Compound  Space group  Case  experiment  Theory  Remark  Result
AlTi6Ge  P-6m2  -  -  r²SCAN  -  net moment 0.0 μB per atom
CdZnO(OH)F  R-3m  (0001) surface  -  HSE06, as a correction to r²SCAN+rVV10  -  ionisation energy by HSE06 9.08 eV; electron affinity by HSE06 at the most stable face 6.00 eV
ScGeH3CO3  R-3  (0001) surface  -  r²SCAN+rVV10  -  semilocal ionisation energy 6.22 eV; semilocal electron affinity 1.88 eV
VAuO3  Pbcm  -  -  r²SCAN  -  energy of formation -1.7 eV per atom
Sn3Al2PbAg2S8  P21  -  -  HSE06 with spin-orbit coupling  -  excess of the least direct gap over the band gap with spin-orbit coupling in HSE06 0.13 eV
Pr2OBr2  P-4m2  -  -  rev-vdW-DF2  4f moments left out  net moment 0.0 μB per atom
Cd2Ca4As2Se3  P-3m1  neutral Se vacancy, Se-rich limit  -  r²SCAN+rVV10  -  defect formation energy 5.2 eV
HfGeTe  P4/nmm  -  -  r²SCAN  -  energy of formation -0.7 eV per atom
Th2MnN3  Immm  -  -  r²SCAN  -  bulk modulus 203 GPa
In2RbCsS4  C2/c  -  -  HSE  -  computed band gap 3.3 eV
Ga2Rh3Sc  P-3m1  -  -  r²SCAN  -  net moment 0.0 μB per atom
Pd7NaO12  P2/m  (001) surface, slab: large  -  RPBE  -  adsorption energy of OH by RPBE 0.66 eV; adsorption energy of OOH by RPBE 3.68 eV; adsorption energy of OH less that of OOH by RPBE -3.01 eV
NiTi4O10  I41/a  -  -  r²SCAN  -  volume 11 Å³ per atom
NbKO3  P4mm  -  -  the study of doping limits (r²SCAN, against HSE06's band edges)  -  p-type doping limit above the valence-band top 1.11 eV; n-type doping limit below the conduction-band bottom -1.44 eV
WSb11As12Te36  Pm  -  -  r²SCAN+rVV10  -  bulk modulus 26 GPa
NiGe(OH)6  P21  -  -  r²SCAN+U  the magnetic order is undecided  net moment 0.0 μB per atom
LiCs2SbBr6  Fm-3m  -  -  r²SCAN+rVV10  -  volume 33 Å³ per atom
InCdAsS  R3m  -  -  HSE  -  computed band gap 0.9 eV
MgSbF5  P4/n  -  -  r²SCAN  -  density 3.61 g/cm³; energy above competing phases 117 meV/atom; cohesive energy 4.18 eV/atom
ScHfN2  P-3m1  -  -  r²SCAN  -  net moment 0.0 μB per atom
ε-TiO  -  -  -  GGA-PBEsol  -  shear modulus 145 GPa; Young's modulus 362 GPa
VGaI2Br  Cmcm  (010) surface, against: Si  -  band alignment (HSE06, as a correction to r²SCAN+rVV10)  -  barrier for electrons from silicon by HSE06 at the most stable face 1.90 eV; barrier for holes from silicon by HSE06 at the most stable face -0.23 eV; limiting barrier from silicon by HSE06 -0.23 eV
WTiC2  P63/mmc  (20-23) surface  -  r²SCAN  -  surface energy 2.9 J/m²
SiC  P3m1  -  SiC (phase not stated): bulk modulus 227 GPa  r²SCAN  -  bulk modulus 219 GPa